Computed values

the PbBi2Te4/In2Se3-up vdW heterojunction was studied in r2SCAN+rVV10 with HSE06 band edges, where its E_c(PbBi2Te4) - E_c(In2Se3-up) equals 0.281 eV. Within r2SCAN+rVV10, Fm-3m CaSe(100) on F-43m GaAs(110) is found to have a work of separation per unit area of 0.274 J/m², a shortest interatomic distance across the interface of 3.44 Å and an interfacial dipole shift of -0.202 eV. Fd-3m MgCu2(110) on R-3m RbSmO2(10-14) was studied in r2SCAN+rVV10 with HSE06 band edges (remark: this method failed a lab check: a barrier's change between two metals on one substrate; 4f levels left out), where its Schottky barrier Φ_n equals 1.03 eV and its Schottky barrier Φ_p equals 3.85 eV. Within r2SCAN+rVV10, a rhombohedral MoS2(0001)/Ge2Sb2Te5(0001) stack is found to have a work of separation per unit area of 0.281 J/m², a shortest interatomic distance across the interface of 3.55 Å and an interfacial dipole shift of 0.197 eV.